Simulation summary

According to r2SCAN, NiIr (space group Pnma) has an average volume of nickel atoms by Bader partitioning of 9.7 Å^3 and an average volume of iridium atoms by Bader partitioning of 15.2 Å^3.
At the r²SCAN+U+rVV10 level, TlCaFeCl<sub>5</sub> (space group C2/c) shows an average volume of thallium atoms by Bader partitioning of 32.4 Å^3, an average volume of calcium atoms by Bader partitioning of 13.1 Å^3, an average volume of iron atoms by Bader partitioning of 13.8 Å^3 and an average volume of chlorine atoms by Bader partitioning of 33.9 Å^3.
At the r²SCAN+rVV10 level, Y<sub>6</sub>SbTe<sub>3</sub>S<sub>2</sub> (space group C2/m) shows an average volume of yttrium atoms by Bader partitioning of 16.6 Å^3, an average volume of antimony atoms by Bader partitioning of 39.1 Å^3, an average volume of tellurium atoms by Bader partitioning of 39.8 Å^3 and an average volume of sulfur atoms by Bader partitioning of 28.6 Å^3.
At the r2SCAN level, AuSc7S5 (space group Cmcm) shows an average volume of gold atoms by Bader partitioning of 37.2 Å^3, an average volume of scandium atoms by Bader partitioning of 11.9 Å^3 and an average volume of sulfur atoms by Bader partitioning of 24.6 Å^3.
According to r2SCAN, Mg<sub>6</sub>NiIn<sub>3</sub> (space group Pnnm) has an average volume of magnesium atoms by Bader partitioning of 8.5 Å^3, an average volume of nickel atoms by Bader partitioning of 43.5 Å^3 and an average volume of indium atoms by Bader partitioning of 40.3 Å^3.
According to r2SCAN, SrPd<sub>3</sub>Ga<sub>9</sub> (space group C2/m) has an average volume of strontium atoms by Bader partitioning of 17.6 Å^3, an average volume of palladium atoms by Bader partitioning of 18.6 Å^3 and an average volume of gallium atoms by Bader partitioning of 16.6 Å^3.
According to r2SCAN, LaCu<sub>6</sub>P<sub>2</sub> (space group P4/mmm) has an average volume of lanthanum atoms by Bader partitioning of 21.1 Å^3, an average volume of copper atoms by Bader partitioning of 12.0 Å^3 and an average volume of phosphorus atoms by Bader partitioning of 19.2 Å^3.
According to r²SCAN+rVV10, K<sub>3</sub>MgCl<sub>5</sub> (space group I4/mcm) has an average volume of potassium atoms by Bader partitioning of 21.0 Å^3, an average volume of magnesium atoms by Bader partitioning of 5.8 Å^3 and an average volume of chlorine atoms by Bader partitioning of 35.1 Å^3.
According to r2SCAN, PuPt4Au (space group F-43m) has an average volume of plutonium atoms by Bader partitioning of 17.9 Å^3, an average volume of platinum atoms by Bader partitioning of 17.4 Å^3 and an average volume of gold atoms by Bader partitioning of 19.9 Å^3.
According to r2SCAN, Rb<sub>2</sub>Sc(IO<sub>3</sub>)<sub>6</sub> (space group R-3) has an average volume of rubidium atoms by Bader partitioning of 25.1 Å^3, an average volume of scandium atoms by Bader partitioning of 8.3 Å^3, an average volume of iodine atoms by Bader partitioning of 16.8 Å^3 and an average volume of oxygen atoms by Bader partitioning of 15.9 Å^3.
According to r2SCAN, Ba<sub>3</sub>Ni<sub>2</sub>Sn<sub>7</sub> (space group Cmmm) has an average volume of barium atoms by Bader partitioning of 26.5 Å^3, an average volume of nickel atoms by Bader partitioning of 18.1 Å^3 and an average volume of tin atoms by Bader partitioning of 30.8 Å^3.
At the r²SCAN+rVV10 level, TlInICl (space group R3m) shows an average volume of thallium atoms by Bader partitioning of 33.4 Å^3, an average volume of indium atoms by Bader partitioning of 30.5 Å^3, an average volume of iodine atoms by Bader partitioning of 47.1 Å^3 and an average volume of chlorine atoms by Bader partitioning of 33.4 Å^3.
According to r2SCAN, La<sub>2</sub>Co<sub>2</sub>Cu (space group Immm) has an average volume of lanthanum atoms by Bader partitioning of 22.9 Å^3, an average volume of cobalt atoms by Bader partitioning of 18.0 Å^3 and an average volume of copper atoms by Bader partitioning of 18.1 Å^3.
According to r2SCAN, Sb<sub>2</sub>O<sub>5</sub> (space group Cmcm) has an average volume of antimony atoms by Bader partitioning of 9.6 Å^3 and an average volume of oxygen atoms by Bader partitioning of 15.2 Å^3.
At the r²SCAN+rVV10 level, LiHg<sub>2</sub>GaCl<sub>4</sub> (space group Fddd) shows an average volume of lithium atoms by Bader partitioning of 3.8 Å^3, an average volume of mercury atoms by Bader partitioning of 41.4 Å^3, an average volume of gallium atoms by Bader partitioning of 10.6 Å^3 and an average volume of chlorine atoms by Bader partitioning of 32.4 Å^3.
At the r²SCAN+U level, Fe<sub>2</sub>AlO<sub>4</sub> (space group I-4m2) shows an average volume of iron atoms by Bader partitioning of 8.0 Å^3, an average volume of aluminum atoms by Bader partitioning of 3.7 Å^3 and an average volume of oxygen atoms by Bader partitioning of 12.9 Å^3.
According to r²SCAN+U, RbMoF<sub>6</sub> (space group Immm) has an average volume of rubidium atoms by Bader partitioning of 27.2 Å^3, an average volume of molybdenum atoms by Bader partitioning of 8.9 Å^3 and an average volume of fluorine atoms by Bader partitioning of 16.8 Å^3.
According to r2SCAN, Cu2CoGeS4 (space group I-42m) has an average volume of copper atoms by Bader partitioning of 13.3 Å^3, an average volume of cobalt atoms by Bader partitioning of 12.9 Å^3, an average volume of germanium atoms by Bader partitioning of 13.5 Å^3 and an average volume of sulfur atoms by Bader partitioning of 23.0 Å^3.
According to r²SCAN+rVV10, HgC3NH4Br2 (space group P-1) has an average volume of nitrogen atoms by Bader partitioning of 14.4 Å^3, an average volume of hydrogen atoms by Bader partitioning of 6.7 Å^3, an average volume of mercury atoms by Bader partitioning of 22.4 Å^3, an average volume of carbon atoms by Bader partitioning of 9.3 Å^3 and an average volume of bromine atoms by Bader partitioning of 36.0 Å^3.
At the r2SCAN level, Mg<sub>3</sub>AuIn (space group C2/m) shows an average volume of magnesium atoms by Bader partitioning of 8.2 Å^3, an average volume of gold atoms by Bader partitioning of 39.4 Å^3 and an average volume of indium atoms by Bader partitioning of 43.7 Å^3.
At the r2SCAN level, PdCu<sub>2</sub>Au (space group I4/mmm) shows an average volume of palladium atoms by Bader partitioning of 15.6 Å^3, an average volume of copper atoms by Bader partitioning of 10.9 Å^3 and an average volume of gold atoms by Bader partitioning of 17.9 Å^3.
At the r2SCAN level, BaGeTeO<sub>6</sub> (space group P-6c2) shows an average volume of barium atoms by Bader partitioning of 25.9 Å^3, an average volume of germanium atoms by Bader partitioning of 6.2 Å^3, an average volume of tellurium atoms by Bader partitioning of 8.7 Å^3 and an average volume of oxygen atoms by Bader partitioning of 15.1 Å^3.
At the r2SCAN level, La<sub>2</sub>PtZn<sub>7</sub> (space group P-4m2) shows an average volume of lanthanum atoms by Bader partitioning of 22.8 Å^3, an average volume of platinum atoms by Bader partitioning of 24.4 Å^3 and an average volume of zinc atoms by Bader partitioning of 17.6 Å^3.
At the r²SCAN+U level, Mg<sub>14</sub>CrVO<sub>16</sub> (space group Pmmm) shows an average volume of magnesium atoms by Bader partitioning of 4.5 Å^3, an average volume of chromium atoms by Bader partitioning of 9.1 Å^3, an average volume of vanadium atoms by Bader partitioning of 9.1 Å^3 and an average volume of oxygen atoms by Bader partitioning of 13.8 Å^3.
At the r2SCAN level, Ti<sub>3</sub>Ga<sub>2</sub>Al (space group Cmmm) shows an average volume of titanium atoms by Bader partitioning of 12.3 Å^3, an average volume of gallium atoms by Bader partitioning of 20.4 Å^3 and an average volume of aluminum atoms by Bader partitioning of 16.2 Å^3.
At the r²SCAN+rVV10 level, Cs<sub>5</sub>TlBr<sub>6</sub> (space group C2/m) shows an average volume of cesium atoms by Bader partitioning of 40.6 Å^3, an average volume of thallium atoms by Bader partitioning of 35.7 Å^3 and an average volume of bromine atoms by Bader partitioning of 46.9 Å^3.
According to r2SCAN, Ca<sub>4</sub>Au<sub>3</sub>Bi (space group I4/mmm) has an average volume of calcium atoms by Bader partitioning of 14.2 Å^3, an average volume of gold atoms by Bader partitioning of 34.6 Å^3 and an average volume of bismuth atoms by Bader partitioning of 41.3 Å^3.
According to r²SCAN+rVV10, La3AgO (space group Pnma) has an average volume of lanthanum atoms by Bader partitioning of 26.6 Å^3, an average volume of silver atoms by Bader partitioning of 33.8 Å^3 and an average volume of oxygen atoms by Bader partitioning of 13.4 Å^3.
According to r²SCAN+rVV10, PrTbYb<sub>2</sub>S<sub>6</sub> (space group P2<sub>1</sub>/m) has an average volume of praseodymium atoms by Bader partitioning of 19.1 Å^3, an average volume of terbium atoms by Bader partitioning of 16.0 Å^3, an average volume of ytterbium atoms by Bader partitioning of 14.4 Å^3 and an average volume of sulfur atoms by Bader partitioning of 27.9 Å^3.
According to r2SCAN, Li<sub>4</sub>Pa<sub>3</sub>HfSe<sub>8</sub> (space group R-3m) has an average volume of lithium atoms by Bader partitioning of 4.0 Å^3, an average volume of protactinium atoms by Bader partitioning of 22.2 Å^3, an average volume of hafnium atoms by Bader partitioning of 15.0 Å^3 and an average volume of selenium atoms by Bader partitioning of 33.0 Å^3.
At the r2SCAN level, La<sub>2</sub>Ni<sub>3</sub>GaSn<sub>4</sub> (space group P-4m2) shows an average volume of lanthanum atoms by Bader partitioning of 22.9 Å^3, an average volume of nickel atoms by Bader partitioning of 17.1 Å^3, an average volume of gallium atoms by Bader partitioning of 18.9 Å^3 and an average volume of tin atoms by Bader partitioning of 23.5 Å^3.
At the r2SCAN level, rhombohedral KIO<sub>3</sub> shows an average volume of potassium atoms by Bader partitioning of 20.9 Å^3, an average volume of iodine atoms by Bader partitioning of 15.4 Å^3 and an average volume of oxygen atoms by Bader partitioning of 17.7 Å^3.